{"formula": "SnBi₄S₇", "sg": "Cm, No. 8", "xc": "r2SCAN+rVV10", "mean Bader basin volume (Bi) [Å³]": 22.3, "mean Bader basin volume (Sn) [Å³]": 21.0, "mean Bader basin volume (S) [Å³]": 27.5}
{"formula": "MnNiBa₂ClF₇", "sg": "P2₁/m, No. 11", "xc": "r2SCAN+U", "mean Bader basin volume (Ba) [Å³]": 23.8, "mean Bader basin volume (Ni) [Å³]": 8.9, "mean Bader basin volume (Mn) [Å³]": 10.0, "mean Bader basin volume (Cl) [Å³]": 28.0, "mean Bader basin volume (F) [Å³]": 14.0}
{"formula": "CaMgAg2Sb2", "sg": "Pm", "xc": "r2SCAN", "mean Bader basin volume (Ca) [Å³]": 14.2, "mean Bader basin volume (Mg) [Å³]": 7.3, "mean Bader basin volume (Ag) [Å³]": 25.4, "mean Bader basin volume (Sb) [Å³]": 37.8}
{"formula": "Cs₃Ge₂Cl₇", "sg": "I4/mmm, No. 139", "xc": "r2SCAN+rVV10", "mean Bader basin volume (Cs) [Å³]": 37.8, "mean Bader basin volume (Ge) [Å³]": 15.5, "mean Bader basin volume (Cl) [Å³]": 31.6}
{"formula": "MgLaRbSe₃", "sg": "Cmcm, No. 63", "xc": "r2SCAN+rVV10", "mean Bader basin volume (Rb) [Å³]": 29.7, "mean Bader basin volume (La) [Å³]": 22.1, "mean Bader basin volume (Mg) [Å³]": 6.6, "mean Bader basin volume (Se) [Å³]": 44.1}
{"formula": "Al₂CuSe₃S", "sg": "P1, No. 1", "xc": "r2SCAN", "mean Bader basin volume (Cu) [Å³]": 14.5, "mean Bader basin volume (Al) [Å³]": 6.0, "mean Bader basin volume (Se) [Å³]": 34.3, "mean Bader basin volume (S) [Å³]": 31.2}
{"formula": "CH₂N₅Rb", "sg": "Pnma, No. 62", "xc": "r2SCAN+rVV10", "mean Bader basin volume (Rb) [Å³]": 26.4, "mean Bader basin volume (C) [Å³]": 5.5, "mean Bader basin volume (N) [Å³]": 14.3, "mean Bader basin volume (H) [Å³]": 2.8}
{"formula": "Au₂CsAsS₄", "sg": "I222, No. 23", "xc": "r2SCAN+rVV10", "mean Bader basin volume (Cs) [Å³]": 36.9, "mean Bader basin volume (Au) [Å³]": 28.1, "mean Bader basin volume (As) [Å³]": 14.5, "mean Bader basin volume (S) [Å³]": 28.2}
{"formula": "AgGe₂SbTe₄", "sg": "Fmm2, No. 42", "xc": "r2SCAN+rVV10", "mean Bader basin volume (Ag) [Å³]": 21.3, "mean Bader basin volume (Ge) [Å³]": 21.2, "mean Bader basin volume (Sb) [Å³]": 25.5, "mean Bader basin volume (Te) [Å³]": 33.1}
{"formula": "Zn₄ZrMg", "sg": "P6/mmm, No. 191", "xc": "r2SCAN", "mean Bader basin volume (Mg) [Å³]": 6.6, "mean Bader basin volume (Zr) [Å³]": 15.6, "mean Bader basin volume (Zn) [Å³]": 19.6}
{"formula": "Al₄Pt₄Ba₃", "sg": "Cmcm, No. 63", "xc": "r2SCAN", "mean Bader basin volume (Ba) [Å³]": 27.2, "mean Bader basin volume (Pt) [Å³]": 37.1, "mean Bader basin volume (Al) [Å³]": 8.3}
{"formula": "PdLaSi₃", "sg": "P2/m, No. 10", "xc": "r2SCAN", "mean Bader basin volume (La) [Å³]": 21.0, "mean Bader basin volume (Pd) [Å³]": 20.3, "mean Bader basin volume (Si) [Å³]": 18.5}
{"formula": "Al₃MnZr₂", "sg": "P6₃/mmc, No. 194", "xc": "r2SCAN", "mean Bader basin volume (Zr) [Å³]": 17.1, "mean Bader basin volume (Mn) [Å³]": 19.1, "mean Bader basin volume (Al) [Å³]": 17.3}
{"formula": "Mn₂YCaO₆", "sg": "Pmn2₁, No. 31", "xc": "r2SCAN+U", "mean Bader basin volume (Ca) [Å³]": 11.0, "mean Bader basin volume (Y) [Å³]": 12.0, "mean Bader basin volume (Mn) [Å³]": 7.0, "mean Bader basin volume (O) [Å³]": 11.8}
{"formula": "Zr2TiNi2Pd2As4", "sg": "Pm", "xc": "r2SCAN", "mean Bader basin volume (Zr) [Å³]": 13.7, "mean Bader basin volume (Ti) [Å³]": 10.6, "mean Bader basin volume (Ni) [Å³]": 13.0, "mean Bader basin volume (Pd) [Å³]": 17.6, "mean Bader basin volume (As) [Å³]": 20.5}
{"formula": "BiGaPt₂", "sg": "P2₁/m, No. 11", "xc": "r2SCAN", "mean Bader basin volume (Pt) [Å³]": 21.2, "mean Bader basin volume (Ga) [Å³]": 12.5, "mean Bader basin volume (Bi) [Å³]": 23.0}